According to LAK on r2SCAN geometries, an O atom (bonded to 3 Ga; 2.41 Å from the defect) at an O vacancy (charge 0; the missing O was bonded to 3 Ga; nearest metals Ga at 1.4 Å, Ga at 1.8 Å, Ga at 2.2 Å, Ga at 2.8 Å and Ga at 3.0 Å) in amorphous Ga2O3 (a-Ga2O3) (remark: such values missed their lab check; a learned potential made the glass) has a quadrupole coupling C_Q of ¹⁷O of 4.47 MHz.
At the LAK on r2SCAN geometries level, an O atom (bonded to 1 In and 3 Zn at 1.99 to 2.23 Å) in amorphous In-Zn-O with In:Zn = 1:2 (defect-free, quenched sample 6) (remark: such values missed their lab check; a learned potential made the glass) shows a quadrupole coupling C_Q of ¹⁷O of 4.07 MHz.
At the HSE06 on r2SCAN geometries level, an O atom (bonded to 3 In and 1 Zn; 2.96 Å from the defect) at an O vacancy with one H 2.8 Å away (charge -1; as H on metal; the missing O was bonded to 3 In; the metals nearest to the vacant site are In at 1.5 Å, In at 1.9 Å, In at 2.3 Å, In at 2.8 Å and In at 3.4 Å) in amorphous In-Zn oxide (In:Zn = 5:1) (remark: such values missed their lab check; a learned potential made the glass; metals trap two of the electrons, and in HSE06 such forms are almost never as stable as charge +1) shows a quadrupole coupling C_Q of ¹⁷O of -3.13 MHz.
According to r2SCAN with semicore states, an O atom (bonded to 1 In and 2 Ga at 1.86 to 2.08 Å) in amorphous In-Ga oxide (In:Ga = 1:5) (defect-free, quenched sample 6) (remark: such values missed their lab check; a learned potential made the glass) has a quadrupole coupling C_Q of ¹⁷O of 5.11 MHz.
At the LAK on r2SCAN geometries level, an O atom (bonded to 3 In and 1 Zn; 3.04 Å from the defect) at interstitial H (charge -1; as H on metal; nearest metals Zn at 1.7 Å, In at 2.0 Å, Zn at 2.5 Å, In at 3.1 Å and In at 3.3 Å) in amorphous In-Zn-O with In:Zn = 2:1 (remark: such values missed their lab check; a learned potential made the glass; usually not the lowest form at this charge; includes a lasting rearrangement of the glass) shows a quadrupole coupling C_Q of ¹⁷O of 1.56 MHz.
At the HSE06 on r2SCAN geometries level, an O atom (bonded to 4 In; 3.42 Å from the defect) at an O vacancy (charge +2; the missing O was bonded to 3 In; nearest metals In at 2.2 Å, In at 2.3 Å, In at 2.5 Å, In at 3.4 Å and In at 3.4 Å) in amorphous In-Ga oxide (In:Ga = 2:1) (remark: such values missed their lab check; a learned potential made the glass) shows a quadrupole coupling C_Q of ¹⁷O of -2.50 MHz.
At the HSE06 on r2SCAN geometries level, an O atom (bonded to 1 In and 3 Zn; 3.16 Å from the defect) at an O vacancy with one H 3.9 Å away (charge -1; as H on metal; the missing O was bonded to 1 In and 3 Zn; the metals nearest to the vacant site are Zn at 1.5 Å, Zn at 1.7 Å, Zn at 1.8 Å, Zn at 2.6 Å and Zn at 2.9 Å) in amorphous In-Zn-O with In:Zn = 1:3 (remark: such values missed their lab check; a learned potential made the glass; metals trap two of the electrons, and in HSE06 such forms are almost never as stable as charge +1) shows a quadrupole coupling C_Q of ¹⁷O of -0.93 MHz.
According to r2SCAN with semicore states, an O atom (bonded to 4 In at 2.10 to 2.24 Å) in amorphous 2:3:1 indium-gallium-zinc oxide (defect-free, quenched sample 5) (remark: such values missed their lab check; a learned potential made the glass) has a quadrupole coupling C_Q of ¹⁷O of -1.44 MHz.
At the DFT-r2SCAN level, an O atom (bonded to 1 Ga and 2 Zn; 2.65 Å from the defect) at interstitial H (charge -1; as H on metal; nearest metals Zn at 1.6 Å, Ga at 1.7 Å, Ga at 3.0 Å, Ga at 3.1 Å and Ga at 3.6 Å) in amorphous Ga-Zn-O with Ga:Zn = 5:1 (remark: such values missed their lab check; a learned potential made the glass; usually not the lowest form at this charge; the sign means little, as η is near 1) shows a quadrupole coupling C_Q of ¹⁷O of 5.30 MHz and a field-gradient asymmetry η of 0.92.
According to LAK on r2SCAN geometries, an O atom (bonded to 3 Ga at 1.86 to 1.90 Å) in amorphous In-Ga-Zn oxide (In:Ga:Zn = 1:4:1) (defect-free, quenched sample 8) (remark: such values missed their lab check; a learned potential made the glass) has a quadrupole coupling C_Q of ¹⁷O of 4.57 MHz.
At the DFT-r2SCAN level, an O atom (bonded to 1 In and 3 Zn; 3.03 Å from the defect) at interstitial H (charge -1; as H on metal; nearest metals Zn at 1.7 Å, Zn at 1.7 Å, Zn at 2.6 Å, In at 2.6 Å and In at 3.3 Å) in amorphous In-Zn-O with In:Zn = 1:5 (remark: such values missed their lab check; a learned potential made the glass; usually not the lowest form at this charge) shows a quadrupole coupling C_Q of ¹⁷O of 1.69 MHz and a field-gradient asymmetry η of 0.58.
At the HSE06 on r2SCAN geometries level, an O atom (bonded to 4 Zn; 2.94 Å from the defect) at an O vacancy (charge +2; the missing O was bonded to 1 Ga and 2 Zn; nearest metals Zn at 2.3 Å, Zn at 2.6 Å, Ga at 2.9 Å, Zn at 3.1 Å and Zn at 3.1 Å) in amorphous Ga-Zn-O with Ga:Zn = 1:2 (remark: such values missed their lab check; a learned potential made the glass) shows a quadrupole coupling C_Q of ¹⁷O of 1.39 MHz.